a substrate-free Hf0.5Zr0.5O2 film 4 cation layers thick, cut parallel to the (001) plane of the monoclinic P21/c crystal (alternating Hf/Zr layers, coverage of 2 H2O per 27 Å² surface cell on each side) was studied in one-shot HSE06 on r2SCAN+rVV10 orbitals and geometries (remark: not checked against measurements), where its energy relative to the bulk monoclinic (P21/c) phase and free H2O at 0 K equals 12.5 meV per cation and its energy of the crystal that it was cut from relative to the bulk monoclinic (P21/c) phase equals 0.1 meV per cation.
a free-standing (-111) film of 5 cation layers cut from monoclinic (P21/c) ZrO2 (with 5 H2O taken up on each face per 44 Å² cell) was studied in r2SCAN+rVV10 (remark: not checked against measurements), where its energy relative to the bulk monoclinic (P21/c) phase and free H2O at 0 K equals -193.1 meV per cation.
a substrate-free HfO2 film 5 cation layers thick, cut parallel to the (111) plane of the monoclinic P21/c crystal (H2O uptake: 5 per 49 Å² per face) was studied in LDA on r2SCAN+rVV10 geometries (remark: not checked against measurements), where its energy relative to the bulk monoclinic (P21/c) phase and free H2O at 0 K equals -293.2 meV per cation.